- ScRuNiZn [Pmmm, #47]: r2SCAN formation energy per atom -0.39 eV atom⁻¹
- In2Se2S [Cm, #8]: HSE06+D3(BJ) formation energy per atom -0.68 eV atom⁻¹
- CGe2Si5 [I-42m, #121]: PBEsol+D3(BJ) (remark: doubtful: it includes the strain energy of another functional's geometry) formation energy per atom 0.09 eV atom⁻¹
- Au2Si [Cmcm]: HSE06 formation energy per atom 0.07 eV atom⁻¹
- Ir2SbAsSe2 [P21]: LDA (remark: doubtful: it includes the strain energy of another functional's geometry) formation energy per atom -0.50 eV atom⁻¹
- La3YAs4 [Cmmm, #65]: r²SCAN+rVV10 (remark: doubtful: it includes the strain energy of another functional's geometry) formation energy per atom -1.83 eV atom⁻¹
- Ti3GaAl2 [Cmmm]: LDA formation energy per atom -0.47 eV atom⁻¹
- Na2TlPSe4 [I-42m, #121]: MACE-MPA-0 (machine-learned potential) formation energy per atom -0.61 eV atom⁻¹
- Au2CdSiSeTe3 [Cm, #8]: PBEsol formation energy per atom -0.09 eV atom⁻¹
- Pt3S4O2 [R3, #146]: r²SCAN+rVV10 formation energy per atom -0.49 eV atom⁻¹
- Zr3HfZn4 [P4/mmm]: HSE06 formation energy per atom -0.27 eV atom⁻¹
- CuZnAs [P63mc, #186]: LDA (remark: doubtful: it includes the strain energy of another functional's geometry) formation energy per atom -0.01 eV atom⁻¹
- NaPd2H [Fd-3m, #227]: LDA formation energy per atom -0.16 eV atom⁻¹
- RuSi2 [I4/mcm, #140]: PBEsol formation energy per atom -0.39 eV atom⁻¹ [experiment: RuSi2 (phase not stated): formation enthalpy = -16 kcal/mol, or -0.231 eV/atom (298 K)]
- Sc4Bi3SbSe4 [I4mm, #107]: r2SCAN formation energy per atom -1.19 eV atom⁻¹
- Ga2ZnGeO6 [R3, #146]: PBEsol formation energy per atom -1.77 eV atom⁻¹
- BaY2O4 [Fd-3m, #227]: LAK formation energy per atom -3.62 eV atom⁻¹
- Hf3NbBi2P2 [P3m1, #156]: r2SCAN formation energy per atom -0.80 eV atom⁻¹
- MoAuZn [P4mm, #99]: PET-OMAD-S (machine-learned potential) formation energy per atom 0.10 eV atom⁻¹
- BeZn3SeTeS2 [Pmm2, #25]: PET-OMat-S (machine-learned potential) formation energy per atom -0.68 eV atom⁻¹
- HfPdCuSn2 [I-4m2, #119]: HSE06 formation energy per atom -0.22 eV atom⁻¹
- Ru2IrZn6Pd3 [Cmmm, #65]: PET-MAD-S 1.6 (machine-learned potential) formation energy per atom -0.32 eV atom⁻¹
- SrCa2N2 [P-3m1, #164]: RPA@r²SCAN formation energy per atom -0.72 eV atom⁻¹
- Ga3Al3Te2SeS3 [P31m, #157]: r²SCAN+D3(BJ) formation energy per atom -0.73 eV atom⁻¹